DFT results

Ir_5 on low-temperature (α) cristobalite SiO₂(101), 4.9 F·nm⁻²
functional: r²SCAN+rVV10
remark: this method missed its lab check; reactions weren't searched for, so a lower one may exist
energy of the configuration with broken surface bonds relative to the lowest-energy intact one: -0.56 eV